DFT results

[PBEsol on r²SCAN geometries] TaN (P-62m), dissolved Hf, rich limits set by the pure elements or spontaneous vacancies, ignoring other compounds (remark: the same calculation in r2SCAN missed its lab check; may not be converged with the cell's size; this route is in doubt): activation energy for Ta-vacancy-mediated diffusion at equilibrium under Ta-rich conditions, referenced to the most stable site = 6.81 eV, N-rich equilibrium activation enthalpy of diffusion via V_Ta, with its most stable site as the zero of energy = 4.13 eV
[PBEsol on r²SCAN geometries] ditantalum nitride (#162), solute Pt atoms, chemical-potential range limited by precipitation of the pure elements or by vacancies forming spontaneously, without other compounds as competing phases (remark: the same calculation in r2SCAN missed its lab check; this route is in doubt): activation energy for Ta-vacancy-mediated diffusion at equilibrium under Ta-rich conditions, referenced to the most stable site = 5.86 eV, N-rich equilibrium activation enthalpy of diffusion via V_Ta, with its most stable site as the zero of energy = 4.28 eV